DFT results

In2GeTe4 [I-4m2] | DFT-r2SCAN | formation energy -0.17 eV per atom